Simulation summary

At the HSE06 level, the N-Li pair (N$_{O}$–Li$_{i}$) in m-hafnium dioxide (remark: N_O–Li_i(+6) may not be converged; shallow levels aren't counted) shows a highest stable charge of 6 e.
According to r2SCAN with HSE06 band edges, Ni substituting for Zn (Ni$_{Zn}$) in ZnHg$_2$S$_3$ in No. 36 (remark: further charges may be stable) has a unpaired electrons (charge +1) of 3 and a unpaired electrons (charge 0) of 2.
According to r²SCAN, the (001) surface plane of MnZrSi in No. 62 (outermost layer Zr, subsurface Si) has an outer atoms move out from slab middle (Zr) of -0.13 Å.
At the HSE06 level, the (100) surface of Ca2YGaTe5 in Cmc21 (ending in Ca2YGaTe5 over Ca2YGaTe5, from the bulk band edges) shows an ionization potential of 5.36 eV.
At the r²SCAN level, the (001) surface plane of Ca$_4$CN$_4$ in No. 62 (outermost layer Ca, subsurface N) shows an outer atoms move out from slab middle (Ca) of -0.07 Å.
At the r²SCAN level, the (0001) surface plane of hexagonal NiMnGe in No. 194 (outermost layer Mn, subsurface NiGe) shows a work function of 3.29 eV.
At the r²SCAN level, the (001) surface plane of K$_2$U$_3$O$_{20}$I$_4$ in No. 2 (outermost layer OI (out of O$_3$I), subsurface 2 O (out of O$_3$I) and I, from the bulk band edges) shows an electron affinity of 3.40 eV.
According to r2SCAN+rVV10, C$_8$H$_5$CuN$_7$O$_2$ in No. 2 has a computed layer band gap of 1.44 eV and a computed layer least direct gap within one spin of 1.70 eV.
According to r²SCAN, the (100) surface plane of zinc diphosphide in No. 33 (outermost layer Zn, subsurface P) has a tensile surface stress averaged over directions of -0.2 N/m.
According to r2SCAN with HSE06 band edges, Mn substituting for Si (Mn$_{Si}$) in α-silicon nitride (6c site (0.08, 0.51, 0), most favorable growth conditions for this defect) (remark: further charges may be stable) has a formation energy with Fermi level at valence band top (charge 0) of 2.52 eV, a formation energy with Fermi level at valence band top (charge -1) of 4.90 eV, a formation energy with Fermi level at valence band top (charge -2) of 8.60 eV and a formation energy with Fermi level at valence band top (charge -3) of 15.41 eV.
According to r²SCAN, the (101) surface plane of CuAl2-type NiTa$_2$ in No. 140 (outermost layer Ta, subsurface Ni) has a work function of 4.33 eV.
According to r2SCAN+rVV10, VOTe in No. 59 has a computed band gap with spin-orbit coupling of 0.00 eV.
At the HSE06 level, diffusion of interstitial Li in carbon (diamond-cubic, +1 charge state) shows a migration barrier (in all three dimensions) of 1.92 eV.
According to DD-RSH-CAM, a missing S atom (v$_{S}$) in Be$_2$MgS$_3$ in No. 9 (crystallographic site 4a located at 0.36, 0.23, 0.63) (remark: further charges may be stable) has a transition level above valence band (-1/-2) of 4.79 eV and a transition level below conduction band (-1/-2) of 0.08 eV.
According to r²SCAN, the (116) surface plane of Ga$_2$CuAsSe$_2$ in No. 119 (outermost layer Ga2CuAsSe2, subsurface Ga2CuAsSe2) has an outer atoms move out from slab middle (Ga) of -0.50 Å, an outer atoms move out from slab middle (Cu) of -0.55 Å and an outer atoms move out from slab middle (As) of 0.25 Å.
According to HSE06, the (010) surface of Ag3VSe2S2 in Cmm2 (ending in half a plane of Ag over S, from the bulk band edges) has an electron affinity of 5.18 eV.